At the r2SCAN+rVV10 level, cubic ordered AlSb0.25As0.75 (#215) shows a computed energy gap of 1.1 eV.
According to Boltzmann equation in the hybrid HSE06, orthorhombic YMoO3 (#62) has a wave-like tunneling fraction of κL at 300 K from the Boltzmann transport equation with HSE06 of 22.51 % and a mode-averaged relative phonon linewidth ⟨Γ/ω⟩ (HSE06 + BTE, 300 K) of 4.35 %.
At the DFT (r2SCAN) level, Ca3SnTe4 (R-3m) shows a mean atomic volume of 33 Å3/atom.
At the a fit to the RPA's screening (on r2SCAN's bands) level, rhombohedral Mg2GaSbO6 (#146) shows a screening parameter of 1.45 Å⁻¹.
Measurements on CaGa2S4 (orthorhombic, Fddd) find a band gap of 4.2 eV. According to hybrid DFT (HSE06), orthorhombic CaGa2S4 (#66) has a computed energy gap of 3.8 eV.
At the r2SCAN+rVV10 level, the (210) surface of AgTe2 (Pa-3) shows a WF of 5.1 eV.
According to strained cells' levels (r2SCAN, without spin-orbit coupling), monoclinic CuCdGaS3 (#8) has a CBM deformation potential E_def of 5.3 eV.
According to DFT (r2SCAN), orthorhombic Sm3ZnO (#63) has a shear elastic modulus of 36 GPa and a Young's modulus of elasticity of 91 GPa.